Computed values

rhombohedral Ni$_2$PdSn$_4$ in R$\bar{3}$m by MACE-MPA-0 (machine-learned potential) -> B$_0$ 88 GPa
trigonal As$_2$CaLaPd$_2$ in P$\bar{3}$m1 by GGA-PBEsol -> B$_0$ 86 GPa
CdRu2Al3 in P4/mmm by HSE -> B$_0$ 121 GPa
CaWF6 in Fm-3m by GGA-PBEsol -> B$_0$ 62 GPa
RbGaBr2Cl in P-1 by GGA-PBEsol -> B$_0$ 8 GPa
tetragonal AuFePd$_2$ in P4/mmm by EAM (force field) -> B$_0$ 173 GPa
VCo3Zn2 in P4/mmm by HSEsol -> B$_0$ 214 GPa
cubic IrRuScZr in F$\bar{4}$3m by PET-OMat-S (machine-learned potential) -> B$_0$ 169 GPa
tetragonal CrMnV$_4$ in P4/mmm by GGA-PBEsol -> B$_0$ 232 GPa
Rb2Ag2ThO4 in C2/m by SevenNet-l3i5 (machine-learned potential) -> B$_0$ 48 GPa
tetragonal Ru$_3$Ti$_2$Zr in P4/mmm by HSE -> B$_0$ 226 GPa
trigonal Cd$_3$S$_4$Se$_2$Sn$_3$ in P3m1 by PET-OMat-S (machine-learned potential) -> B$_0$ 56 GPa
tetragonal AgCuGa$_2$Zr$_8$ in P422 by PET-OMat-S (machine-learned potential) -> B$_0$ 96 GPa
trigonal Bi$_2$CaO$_6$ in P$\bar{3}$1m by MACE-MPA-0 (machine-learned potential) -> B$_0$ 80 GPa
monoclinic GaIrMo$_4$Nb$_2$ in Pm by GGA-PBEsol -> B$_0$ 248 GPa
LuCoH6 in R-3m by SevenNet-l3i5 (machine-learned potential) -> B$_0$ 113 GPa
tetragonal As$_4$BeSiSnZn in I$\bar{4}$ by GGA-PBEsol -> B$_0$ 70 GPa
Cr3Si-type Mo$_3$Pt by PET-OMAD-S (machine-learned potential) -> B$_0$ 269 GPa
rhombohedral N$_2$SiZn in R$\bar{3}$m by GGA-PBEsol -> B$_0$ 252 GPa
Cs5ClI4 in Immm by GGA-PBEsol -> B$_0$ 10 GPa
tetragonal ordered ZrHf$_{0.75}$Ti$_{0.25}$Ge in I$\bar{4}$2m by GGA-PBEsol -> B$_0$ 131 GPa
Nb5Pt3 in Cmmm by HSE -> B$_0$ 228 GPa
orthorhombic Co$_3$Cr$_2$FeTa$_6$ in Immm by SevenNet-l3i5 (machine-learned potential) -> B$_0$ 212 GPa
Z-phase TaCrN in P4/nmm by HSE -> B$_0$ 333 GPa
Rb2Sb2STe3 in P1 by PET-OMAD-S (machine-learned potential) -> B$_0$ 12 GPa
trigonal AsBaO$_6$Rh in P312 by optPBE-vdW -> B$_0$ 97 GPa
monoclinic ordered Sb$_2$Te$_{0.5}$Se$_{2.5}$ in Cm by PET-MAD-S 1.6+D3(BJ) (machine-learned potential) -> B$_0$ 36 GPa
tetragonal ordered Sc$_{0.5}$Al$_{0.5}$YN$_2$ in I$\bar{4}$ by MACE-MPA-0 (machine-learned potential) -> B$_0$ 120 GPa
orthorhombic ordered Sn$_{0.25}$Ge$_{0.25}$Si$_{0.5}$O$_2$ in Cmm2 by HSE -> B$_0$ 264 GPa
Ir2NiAu2 in R-3m by PET-OMat-S (machine-learned potential) -> B$_0$ 207 GPa
Co4SbAs3S4 in P1 by GGA-PBEsol -> B$_0$ 153 GPa
cubic InMgNiPd in F$\bar{4}$3m by HSE -> B$_0$ 116 GPa